First-principles data

Task: estimate the r2SCAN molecular dynamics result for the recoil ejection of S from the surface of m-HfO₂(-111), bare before treatment, with S on O sites at 0.8 nm⁻² (T = 0 K, cell area A = 1.31 nm², outward recoil ⊥ surface, outermost S bound to 3 substrate Hf atoms) (remark: not checked against measurements).
Answer: threshold recoil energy 8.47 eV and ratio of the threshold recoil energy to the frozen-atom removal energy 1.08